Calculated properties

Crystal & Symmetry & System & Functional & Result \\
\hline
monoclinic In2Si2O7 & C2/m & - & r²SCAN+D4 & computed band gap 3.65 eV \\
orthorhombic Ca2SnSe2S & Imm2 & +0.75% biaxial strain parallel to (001) & TASK & computed smallest direct gap 2.011 eV \\